Calculated properties

According to r²SCAN, rhombohedral cadmium phosphite (CdHPO₃) (R3̄, rhombohedral) (300 K) has a median free path (heat carriers) of 27 nm, a median speed (heat carriers) of 2.4 km/s and a median lifetime (heat carriers) of 9.1 ps.
At the r2SCAN+rVV10 level, orthorhombic Bi₂ZnBa₂ (Ibam, orthorhombic) (300 K) shows a median free path (heat carriers) of 20 nm, a median speed (heat carriers) of 1.4 km/s and a median lifetime (heat carriers) of 14 ps.
At the r²SCAN level, BaTe2O6 (Cmcm) (at 600 K) shows a median free path (heat carriers) of 0.99 nm, a median speed (heat carriers) of 2.2 km/s and a median lifetime (heat carriers) of 0.52 ps.
According to r²SCAN, BaW2TeO9 (P21) (at 300 K) has a median free path (heat carriers) of 9.1 nm, a median speed (heat carriers) of 1.7 km/s and a median lifetime (heat carriers) of 5.3 ps.